[PBEsol] (010) CoNiGeSi surface (Pmc2_1, No. 26), 11.6 Å thick: density of states within about 0.2 eV of the Fermi energy = 0.371 states/eV per atom
[HSE03] NbVO5 (Cm), (010) surface, 7.4 Å film: computed Eg^dir = 3.177 eV
[PBE] PdPb2 (I4/mcm), (101) surface, 9.1 Å film: electron work function = 3.92 eV
[r2SCAN+D4] AgSe3 (Im-3m, No. 229): E_form = 0.04 eV per atom
[r²SCAN] SrCa5SnGeO2 (Amm2) (remark: doubtful: it includes the strain energy of another functional's geometry): mixing energy relative to Sr6SnGeO2 and Ca6SnGeO2 in the P4/mmm structure = 10.38 meV atom⁻¹
[PBEsol] Y3Sc2GaN6 (P3m1, No. 156), neutral vacant Y site (site 3 of 3), 36-atom host supercell: average outward displacement of the defect's nearest neighbors = 0.173 Å, maximum change in position of a host atom = 0.187 Å
[TPSS] Pt2Al3 (P-3m1, No. 164), In at the Al position (11-fold site), 1 of 18 replaced: density of states within about 0.4 eV of the Fermi energy = 0.194 states/eV per atom
[B3LYP] rutile TiO2 (P42/mnm), neutral Ti vacancy, 24-atom cell: computed largest eigenvalue gap in the neighborhood of the Fermi level = 1.740 eV, computed energy separation between the highest filled and lowest empty states = 1.379 eV, total spin magnetic moment of the cell = 4 μ_B, maximum local spin moment = 0.856 μ_B [expt.: undoped TiO2 (rutile, P42/mnm): band gap = 3.0 eV (bulk)]